Calculated properties

r²SCAN molecular dynamics gives the recoil ejection of O from the surface of initially bare TiN(100), then modified (added O: 16.8 per nm²) (kick along the outward normal to the O atom, which has 2 O-Ti bonds to the surface and lies 3.24 Å below the highest atom, 0.71 nm² cell at 0 K, one trajectory after a recoil of 10.56 eV) a force pulling the O back (at 59.4 fs) of 0.26 eV/Å, a force pulling the O back (at 74.39 fs) of -0.03 eV/Å and a force pulling the O back (at 89.49 fs) of 0.00 eV/Å.